Calculations on α-cristobalite-like CO2 [P41212] with r²SCAN yield an E_f of -0.92 eV per atom.
With HISS, we obtain for Hg₂ZnMgS₄ [I-42m, tetragonal] a bulk elastic modulus of 68 GPa.
Calculations on Ti2CAs [R3m] with mBEEF yield a mean density of states in a window of roughly ±0.2 eV centred on EF of 0.561 states/eV per atom and a mean Fermi velocity ⟨vF⟩ of 4.113 10⁵ m/s.
Calculations on NaCuC2 [P4/mmm] with MACE-MPA-0 (machine-learned potential) yield an E_f of 0.26 eV per atom.
With rVV10, we obtain for TiMoSeTe3 [P3m1] an average volume per atom of 26.0 Å3/atom.
With HSE, we obtain for InAlN₂ [Pmc2₁, orthorhombic] a theoretical direct gap Eg,dir of 2.525 eV. In the lab, Al0.5In0.5N (alloy, wurtzite, P63mc) shows an optical gap of 2.56 eV (film, sputtered on sapphire, degenerate n-type 10^20-10^21 cm-3, Burstein-Moss shifted).
Calculations on AgGeSiAsP2 [P1] with HSE yield a ΔE_mix vs. Cm AgGeSiP₃ and Cm AgGeSiAs₃ of 6.821 meV atom⁻¹.
Calculations on W₅Cr₄V₃ [Imm2, orthorhombic] with LDA (remark: doubtful: it includes the strain energy of another functional's geometry) yield an E_f of -0.01 eV per atom.
Calculations on Sn₃Si₂ [I4₁/amd, tetragonal] with GGA-PBEsol (remark: without LO-TO splitting) yield an ω_max(Γ) of 371 cm^-1.
With mBEEF, we obtain for 3C-AlN (+3% isotropic strain within the (001) plane) a strain energy of 16.17 meV atom⁻¹ and a mean in-plane normal stress in the tension-positive convention of 8.178 GPa.
Calculations on AgTi₄C₂Sb [P-6m2, hexagonal] with vdW-DF-cx yield an average volume per atom of 14.3 Å3/atom.
With rVV10, we obtain for ReTaHf₂S₄Se₄ [C2/m, monoclinic] a bulk elastic modulus of 41 GPa.